Computed values

crystal	symmetry	case	measured	theory	remark	result
Sr2PdPtAu2Al4	Amm2, orthorhombic	on the lattice of Ca2PdPtAu2Al4	-	mTASK	-	density of states within about 0.2 eV of the Fermi energy 0.413 states/eV per atom
Mn2CoIn	F-43m, cubic	+2.4% biaxial strain in the (001) plane	-	GGA-PBEsol	doubtful	density of states within about 0.2 eV of the Fermi energy 0.687 states/eV per atom; mean Fermi speed 1.873 10⁵ m/s; spin polarization P close to the Fermi level -2.60 %; maximum spin magnetic moment on a single atom 3.153 μ_B; MAE (positive for easy axis) -0.033 meV/atom; MCA energy density (+ easy axis, − easy plane) -0.396 MJ/m³
Sr2InBi5	I4/mmm	started as Fmmm	-	r²SCAN	-	density of states within about 0.2 eV of the Fermi energy 0.549 states/eV per atom; energy per atom referenced to the I4/mmm structure 0.00 meV/atom
Ag2CuAl2	I4/mmm, tetragonal	-	-	HSE	-	density of states within about 0.2 eV of the Fermi energy 0.288 states/eV per atom; C11 75.54 GPa; C12 122.2 GPa; C13 77.54 GPa; C33 166.5 GPa; C44 62.32 GPa
NdPt2Si2	I4/mmm, tetragonal	-	-	DFT-LDA	-	density of states within about 0.2 eV of the Fermi energy 3.246 states/eV per atom; spin polarization P close to the Fermi level 75.77 %; maximum spin magnetic moment on a single atom 3.179 μ_B
Fe3Si2	R-3m, rhombohedral	-2.25% biaxial strain in the (0001) plane, other dimensions held	-	r²SCAN	-	density of states within about 0.2 eV of the Fermi energy 0.544 states/eV per atom; spin polarization P close to the Fermi level -11.64 %; maximum spin magnetic moment on a single atom 2.120 μ_B
AgCu3Zn4	P4/mmm, tetragonal	+0.75% uniaxial strain along [001]	-	r2SCAN+D3(BJ)	-	density of states within about 0.2 eV of the Fermi energy 0.233 states/eV per atom
Ag2Cu2Al	Imm2	-1% uniaxial strain along [100]	-	DFT-LDA	-	density of states within about 0.2 eV of the Fermi energy 0.269 states/eV per atom
TiNiPtAl	F-43m, cubic	-	-	rev-vdW-DF2	-	density of states within about 0.2 eV of the Fermi energy 0.852 states/eV per atom; mean Fermi speed 2.854 10⁵ m/s
V2TiSi2C5	P3m1	on the lattice of W2TiSi2C5	-	GGA-PBEsol	-	density of states within about 0.2 eV of the Fermi energy 0.429 states/eV per atom; spin polarization P close to the Fermi level 19.75 %; maximum spin magnetic moment on a single atom 0.322 μ_B
Mg2Pt2Si3	C2/m	-	-	r²SCAN	-	density of states within about 0.2 eV of the Fermi energy 0.271 states/eV per atom
B2 CoFe	Pm-3m, cubic	+4.5% biaxial strain in the (110) plane	unstrained CoFe (Pm-3m): ordered moment = 2.9 μB (for Fe)	WC	-	density of states within about 0.2 eV of the Fermi energy 0.771 states/eV per atom; mean Fermi speed 3.763 10⁵ m/s; spin polarization P close to the Fermi level -60.50 %; maximum spin magnetic moment on a single atom 2.791 μ_B
W5Al2CN2	R-3m	-	-	rMS-RPBEl	-	density of states within about 0.2 eV of the Fermi energy 0.620 states/eV per atom
ScIn2S4	R-3m, rhombohedral	-	-	MGGAC	-	density of states within about 0.2 eV of the Fermi energy 0.448 states/eV per atom
CaRhCl6	R-3, rhombohedral	-	-	GGA-PBEsol	-	density of states within about 0.2 eV of the Fermi energy 0.749 states/eV per atom
Ti2NbCo3	Amm2	-	-	optPBE-vdW	-	density of states within about 0.2 eV of the Fermi energy 1.342 states/eV per atom; spin polarization P close to the Fermi level -27.15 %; maximum spin magnetic moment on a single atom 1.059 μ_B
NbMnPd6	P4/mmm, tetragonal	at 10 GPa	-	HSE12	-	density of states within about 0.2 eV of the Fermi energy 0.155 states/eV per atom; spin polarization P close to the Fermi level 15.24 %; Voigt–Reuss–Hill shear modulus 102.6 GPa; Young's modulus (Voigt–Reuss–Hill average) 267.6 GPa; C11 333.7 GPa; C12 174.8 GPa
Co2Pt	P-3m1, trigonal	-1% biaxial strain in the (0001) plane	-	GGA-PBEsol	-	density of states within about 0.2 eV of the Fermi energy 0.816 states/eV per atom; mean Fermi speed 4.100 10⁵ m/s; spin polarization P close to the Fermi level -58.78 %; maximum spin magnetic moment on a single atom 1.746 μ_B; orbital magnetic moment of the most magnetic element 0.083 μ_B; average in-plane stress (σ_xx + σ_yy)/2 (tensile > 0) -5.649 GPa
Y3CuO	P4/mbm, tetragonal	-	-	r²SCAN	-	density of states within about 0.2 eV of the Fermi energy 0.707 states/eV per atom
AlAuB4	P6/mmm, hexagonal	at 6 GPa	-	MS2	-	density of states within about 0.2 eV of the Fermi energy 0.118 states/eV per atom
SrAuAs	P-6m2, hexagonal	+2.4% biaxial strain in the (0001) plane, other dimensions held	-	LAK	-	density of states within about 0.2 eV of the Fermi energy 0.032 states/eV per atom
Cu8SnGe	P422	-0.5% uniaxial strain along [110]	-	r²SCAN	-	density of states within about 0.2 eV of the Fermi energy 0.239 states/eV per atom; E_strain 0.141 meV/atom; uniaxial stress (tension positive) -0.531 GPa
Cu3SbSe4	I-42m, tetragonal	-2.25% biaxial strain in the (110) plane	-	r²SCAN	-	density of states within about 0.2 eV of the Fermi energy 0.261 states/eV per atom; E_strain 7.670 meV/atom; average in-plane stress (σ_xx + σ_yy)/2 (tensile > 0) -2.314 GPa
Mg4RuAu3	P4/mmm, tetragonal	-	-	DFT-LDA	-	density of states within about 0.2 eV of the Fermi energy 0.550 states/eV per atom
KHgBr3	Pm-3m, cubic	-	-	HSE	-	density of states within about 0.2 eV of the Fermi energy 0.102 states/eV per atom; Voigt–Reuss–Hill shear modulus 8.84 GPa; Young's modulus (Voigt–Reuss–Hill average) 23.91 GPa; C11 43.82 GPa; C12 18.73 GPa; C44 6.97 GPa
CdMnSi	P4/nmm, tetragonal	on the lattice of MgMnSi	-	PBEsol+SOC	-	density of states within about 0.2 eV of the Fermi energy 0.555 states/eV per atom; maximum spin magnetic moment on a single atom 1.995 μ_B; maximum on-site orbital magnetic moment (absolute value) 0.018 μ_B
Ti4InGaC2	R-3m, rhombohedral	-	-	r²SCAN	-	density of states within about 0.2 eV of the Fermi energy 0.320 states/eV per atom
HgF	P63mc	-	-	HSE12	-	density of states within about 0.2 eV of the Fermi energy 0.182 states/eV per atom; mean Fermi speed 10.56 10⁵ m/s
Pu4BiAs3	Pm-3m, cubic	-	-	GGA-PBEsol	doubtful	density of states within about 0.2 eV of the Fermi energy 3.835 states/eV per atom
CaPdCuGa2	I-4m2, tetragonal	at 2.5 GPa	-	vdW-DF-C09	-	density of states within about 0.2 eV of the Fermi energy 0.475 states/eV per atom
gamma-FeSi2	-	-	-	GGA-PBEsol	-	density of states within about 0.2 eV of the Fermi energy 0.861 states/eV per atom; mean Fermi speed 4.213 10⁵ m/s
Y2Ir2Co	Immm, orthorhombic	at 5 GPa	-	N12	-	density of states within about 0.2 eV of the Fermi energy 1.027 states/eV per atom; spin polarization P close to the Fermi level -42.98 %; maximum spin magnetic moment on a single atom 0.878 μ_B